Computed values

crystal	space group	case	method	volume [Å³ per atom]
Co2RhTa	P4/mmm	-2% biaxial strain parallel to (100)	DFT-PBEsol	12.2
HfVS3Te	P3m1	-	rev-vdW-DF2	21.9